optB88-vdW//rev-vdW-DF2 predicts that the Ir(111) surface step N2H4(a) → NH2NH(a) + H(a) (1.2 MeCp/nm² preadsorbed) (simulation cell of 1.61 nm² in the surface plane) (remark: the same calculation in rev-vdW-DF2 missed its lab check on clean surfaces' barriers; the clean surface's cell may differ in width) has a transition-state energy relative to that on the clean surface, both referenced to the gas phase of 0.31 eV. rev-vdW-DF2 predicts that the reaction RuCp2* → Ru(Cp)* + (Cp)* on Ru(0001) precovered with 1.9 (Cp) per nm² (simulation cell of 1.59 nm² in the surface plane) (remark: this method missed its lab check on clean surfaces' barriers; DFT didn't follow the whole path; it binds differently on the clean surface; the clean surface's value is doubtful) has a transition-state energy relative to that on the clean surface, both referenced to the gas phase of 0.68 eV. rev-vdW-DF2 predicts that the reaction HI* → H* + I* on Al-terminated θ-CuAl2(001) precovered with 13.7 O per nm² (simulation cell of 1.46 nm² in the surface plane) (remark: this method missed its lab check on clean surfaces' barriers; the layer has a lower arrangement that the search missed; the barrier may be far too high, as the path may not begin at the reactant's lowest pose; the saddle has no imaginary mode on a rigid slab; the surface itself rearranges; counts from the reactant's rearranged layer; the top may be too high, as its layer is in a higher form than the reactant's; may include a further rebuilding of the surface; the saddle is mainly another motion than the bond's breaking; it binds differently on the clean surface) has a transition-state energy relative to that on the clean surface, both referenced to the gas phase of 1.31 eV. rev-vdW-DF2 predicts that the reaction BH3* → BH2* + H* on Mo(110) precovered with 2.9 (CH3)3CN per nm² (1.75 nm² cell) (remark: this method missed its lab check on clean surfaces' barriers; the barrier may be too high, as the path starts above the reactants' lowest state; the clean surface's cell may differ in width) has a transition-state energy relative to that on the clean surface, both referenced to the gas phase of 0.11 eV.